Calculated properties

crystal  space group  theory  remark  result
C13H19N3O2  P21  r²SCAN+rVV10  -  mean atomic volume 8 Å³/atom
Ca2 Cu1 Ga1 Rh1  Imm2  DFT (r2SCAN)  -  electric field gradient V_zz at Cu -7.22 ×10²¹ V/m²; asymmetry parameter of the electric field gradient at Cu 0.70; magnitude of e²qQ/h at the Cu site 38.4 MHz; highest NQR transition frequency for Cu 20.7 MHz; electric field gradient V_zz at Ga 8.91 ×10²¹ V/m²; asymmetry parameter of the electric field gradient at Ga 0.47
HoPdGa2  Cmcm  DFT (r2SCAN)  -  interband contribution to ε_2 at 0.5 eV 34; interband contribution to ε_2 at 0.75 eV 26; interband contribution to ε_2 at 1 eV 30; interband contribution to ε_2 at 1.25 eV 32; interband contribution to ε_2 at 1.5 eV 23; interband contribution to ε_2 at 2 eV 17
BaYAuTe3  Cmcm  r²SCAN+rVV10  -  number of electrons in occupied 5p states per Ba atom 6.0; barycentre of the filled part of the Ba 5p band referenced to the valence band edge E_v -13.83 eV; number of electrons in occupied 4d states per Y atom 1.9; number of electrons in occupied 5d states per Au atom 9.8; barycentre of the filled part of the Au 5d band referenced to the valence band edge E_v -4.31 eV; number of electrons in occupied 5s states per Te atom 1.8
HfZr9Al2  P4/mmm  DFT (r2SCAN)  -  ε_1 at 633 nm -4.7; imaginary part of the relative permittivity at 633 nm 23
Cs3 Gd1 O6 Sb2  P-3m1  DFT (r2SCAN)  -  mean Bader basin volume V_Bader of Cs 34.1 Å³; mean Bader basin volume V_Bader of Gd 14.9 Å³; mean Bader basin volume V_Bader of Sb 28.1 Å³; mean Bader basin volume V_Bader of O 16.3 Å³
As1 Ba1 N1  P-6m2  r²SCAN+rVV10  -  incompressibility 41 GPa
S1 Sc2 Sn1  R3m  DFT (r2SCAN)  -  mean atomic volume 21 Å³/atom
Ba2Zr3O8  C2/m  DFT (r2SCAN)  -  mean net atomic charge of Ba from Bader analysis 1.62 e; mean net atomic charge of Zr from Bader analysis 2.62 e; mean net atomic charge of O from Bader analysis -1.39 e
Pt9 Sb1 Y2  P4/mmm  DFT (r2SCAN)  -  ρ × λ (worst axis) 23.5 ×10⁻¹⁶ Ω m²
Pr2Cu2O5  Pbam  DFT (r2SCAN)  4f levels left out; 4f moments left out  pressure derivative of the band gap -7.9 meV/GPa; calculated ∂E_g/∂(ln V) 1.07 eV; calculated volume deformation potential of the minimum direct band gap 0.87 eV; logarithmic derivative of the magnetic moment with respect to volume 0.38; hydrostatic bulk modulus 135 GPa
As1 Rh1 Zr2  P21/m  DFT (r2SCAN)  -  mean net atomic charge of Zr from Bader analysis 1.59 e; mean net atomic charge of Rh from Bader analysis -1.75 e; mean net atomic charge of As from Bader analysis -1.43 e